Calculated properties

[r2SCAN meta-GGA] W9Si (Cmmm): energy of formation = 0.05 eV/atom
[G0W0@r2SCAN] cristobalite-type BPO4 (I-4), gap: G0W0: calculated least direct gap by G0W0, before the exciton = 11.52 eV
[r2SCAN+rVV10] SnScBiO5 (Pna2_1): net moment = 0.00 μB/atom
[DFT (PBEsol)] CoPd3S (R-3c), (02-21) surface: surface energy = 1.33 J/m2
[r2SCAN meta-GGA] HgLiNaO2(111) surface (Cccm): ionization energy = 4.81 eV
[r2SCAN+rVV10] Mg3O2S (Cmcm): density = 2.95 g/cm³, energy above competing phases = 81 meV/atom, cohesive energy = 4.87 eV/atom
[r2SCAN meta-GGA] BaSr2MoSe6 (P-1): energy of formation = -1.62 eV/atom
[r2SCAN meta-GGA] CuLa2SiN4 (P-1): net moment = 0.00 μB/atom